Simulation summary

| compound | space group | system | functional | result |
|---|---|---|---|---|
| AgV6O15 | P-1 | - | r²SCAN+U | volume per atom 12 Å³ per atom |
| Cs2Nb3O5F7 | C2/c | - | r2SCAN | E above hull 0.0 meV atom⁻¹; E$_{coh}$ 5.62 eV/atom; mass density 4.14 g cm⁻³ |
| SrMgNi(PO4)2 | P-1 | - | r²SCAN+U | effective mass of holes in a direction inclined at 7° to [110] 4.9 m0; m$_{h}$* (8° from c*) 21 m0; effective mass of holes in a direction inclined at 17° to [1−10] 38 m0 |
| Sc-Pt-Al compound ScPt$_{5}$Al$_{2}$ | I4/mmm | - | r2SCAN | CIE 1976 lightness 78; colour parameter a* -2; b* -4; C*$_{ab}$ 4 |
| Sc-Zr-In compound Sc$_{2}$Zr$_{4}$In$_{3}$ | C2/m | - | r2SCAN | 5p orbital population per In atom (occupied states) 2.5; normalized first moment of the occupied In 5p projected density of states about E$_{F}$ -2.17 eV |
| manganese gallium tin carbide (Mn$_{4}$GaSnC$_{2}$) | P-6m2 | 119Sn Mössbauer spectrum | r2SCAN | Sn Mössbauer isomer shift with respect to CaSnO$_{3}$ or SnO$_{2}$ 2.17 mm/s; quadrupole splitting (QS) at the Sn site 1.25 mm/s; V$_{zz}$(Sn) -15.1 ×10²¹ V/m²; asymmetry parameter of the electric field gradient at Sn 0.00 |
| BaBiP | Cmcm | - | r²SCAN+rVV10 | mean atoms-in-molecules (AIM) basin volume for Ba 28.3 Å3; mean atoms-in-molecules (AIM) basin volume for Bi 38.5 Å3; mean atoms-in-molecules (AIM) basin volume for P 28.8 Å3 |
| Tl$_{2}$BeGeS$_{4}$ | I-4 | - | r2SCAN | 6s orbital population per Tl atom (occupied states) 1.9; occupied Tl 6s band center relative to the valence band maximum -4.15 eV; 6p orbital population per Tl atom (occupied states) 0.8; 4s orbital population per Ge atom (occupied states) 1.2; occupied Ge 4s band center relative to the valence band maximum -10.16 eV; 4p orbital population per Ge atom (occupied states) 2.2 |